DFT results

According to r²SCAN on HSE06 geometries, C on O's site next to Y on Zr's site in monoclinic ZrO2 in P21/c (charge 0, spin 1/2, on the O site with 3 Zr at a mean 2.09 Å, about C1 symmetry, nucleus: Zr with 7 O at 2.04 to 2.28 Å, 3.17 Å from the atom with the most spin) (remark: the isotropic part lacks core polarization; in a test radical the isotropic part was over 25% off the all-electron value) has a ⁹¹Zr anisotropic hyperfine coupling constant b (A∥ = a + 2b) of -1.92 MHz.
According to HSE06, a defect pair of a N-on-O substitution and a Ta-on-Hf substitution in ordered Hf₀.₅Zr₀.₅O₂ in Pc (polar orthorhombic phase, Hf and Zr in alternate (001) planes, charge -1, spin 1/2, on the O site with 2 Hf and 2 Zr at a mean 2.19 Å, about C1 symmetry, nucleus: Zr with 6 O at 2.07 to 2.28 Å and 1 N at 2.09 Å, 3.42 Å from the atom with the most spin) (remark: hardly checked against measurements for such a metal; the isotropic part lacks core polarization) has a ⁹¹Zr anisotropic hyperfine coupling constant b (A∥ = a + 2b) of 0.60 MHz.